formula & case & method & remark & result \\
\hline
Si dangling bond (backed by three Si) with P in place of the Si near the interface of SiO2 on Si0.75Ge0.25(001) strained to Si & at a depth of 0.8 Å in the Si$_{0.75}$Ge$_{0.25}$ from interface 2 & HSE & one site in one model; not checked against measurements & passivation reaction energy (negative if exothermic) exchanging atoms with black P and Si (Fermi level at mid-gap of Si0.75Ge0.25) -1.30 eV \\
SiO2 on Si(110) & Si dangling bond (backed by three Si, a centre of the Pb family) with P in place of the Si near the interface, 0.8 Å into the Si from interface 2 & HSE & one site in one model; not checked against measurements & passivation reaction energy (negative if exothermic) exchanging atoms with black P and Si (Fermi level at mid-gap of Si) -1.48 eV \\